trigonal Ge2Te3 [P-31c] by DFT-r2SCAN => net spin moment 0.00 Bohr magnetons per atom
hexagonal Hf6PtSn2 [P-62m] by DFT-r2SCAN => net spin moment 0.00 Bohr magnetons per atom
monoclinic Ca23AgHf4O32 [P2/m] by DFT-r2SCAN => net spin moment 0.00 Bohr magnetons per atom
rhombohedral Bi3ScO6 [R-3] by DFT-HSE06 => net spin moment 0.00 Bohr magnetons per atom
Ta3GeN [Cmcm] by DFT-r2SCAN => net spin moment 0.00 Bohr magnetons per atom
ilmenite-type NaNbO3 [R-3] by DFT-HSE06 => net spin moment 0.00 Bohr magnetons per atom
triclinic W7TeO24 [P1] by DFT-r2SCAN => net spin moment 0.00 Bohr magnetons per atom
SrSn2O3 [Pnma] by DFT-r2SCAN => net spin moment 0.00 Bohr magnetons per atom